gaseous SiH2(NEtMe), name: (ethylmethylamido)dihydridosilicon by binary-encounter-Bethe (BEB) theory on Hartree-Fock orbitals with an ωB97M-V threshold (remark: not checked against measurements) → Maxwellian electron-impact ionization rate coefficient at Te = 2 eV 7.4e-16 m³/s, Maxwellian electron-impact ionization rate coefficient at Te = 3 eV 4.1e-15 m³/s, Maxwellian electron-impact ionization rate coefficient at Te = 5 eV 2.1e-14 m³/s, Maxwellian electron-impact ionization rate coefficient at Te = 10 eV 1e-13 m³/s